Calculated properties

N in place of Ge or Si at the interface of Ge on Si(111), 1.95×10¹⁴ per cm² / DFT (r2SCAN) (remark: another sort of site lies lower) / relative energy E_rel on a lattice site in the 1st atomic plane of Ge (main interface site taken as zero): 0.25 eV / energy difference ΔE for Ge-site substitution in bulk-like Ge, measured from the main interface site: 0.58 eV
Si→As substitution at the TiN(111)∥4H-SiC(0001) interface, 3.05·10¹⁴ at./cm² / DFT (r2SCAN) (remark: a lone dopant may differ; an idealized interface; this method failed its lab check on Si and Ge) / energy difference between the impurity substituting for Si in the 4H-SiC bulk region and the impurity at the main interface site (bulk minus interface): 0.70 eV / relative energy of the substitutional impurity on the Si site in the 5th atomic layer of 4H-SiC (main interface site = 0): 0.42 eV / relative energy of the substitutional impurity on the Si site in the third atomic layer of 4H-SiC, referenced to the main interface site: 0.06 eV / energy of the impurity substituting for Si in the first atomic layer of 4H-SiC, relative to the main interface site: 0.00 eV
substitutional Sb on the Si site at the C49-TiSi2(021)/Si(110) interface, 1.19·10¹⁴ at./cm² / DFT (r2SCAN) (remark: the contact is strongly strained; an idealized interface; this method failed its lab check) / energy difference ΔE for Si-site substitution in bulk-like Si, measured from the main interface site: 1.43 eV / relative energy when substituting for Si in the 5th Si atomic layer (main interface site = 0): 1.29 eV / solute energy relative to the main interface site (Si site, third atomic layer on the Si side): 1.02 eV / relative energy E_rel on a lattice site in the 1st atomic plane of Si (main interface site taken as zero): 0.00 eV / energy change on moving the impurity from the main interface site to a substitutional Si site in the second atomic plane of C49-TiSi2: 0.55 eV / energy cost of moving the impurity from the main interface site to a substitutional Si site in the bulk of C49-TiSi2: 1.53 eV
Sb in place of Si at the interface of TiSi(001) on Si(111), 1.95×10¹⁴ per cm² / hybrid DFT (HSE06) (remark: the contact is strongly strained; an idealized interface; the same calculation in r2SCAN failed its lab check) / energy difference ΔE for Si-site substitution in bulk-like Si, measured from the main interface site: 1.01 eV / solute energy relative to the main interface site (Si site, third atomic layer on the Si side): 0.73 eV / relative energy E_rel on a lattice site in the 1st atomic plane of Si (main interface site taken as zero): 0.00 eV / energy difference ΔE (Si site in the bulk-like region of TiSi minus main interfacial site): 1.06 eV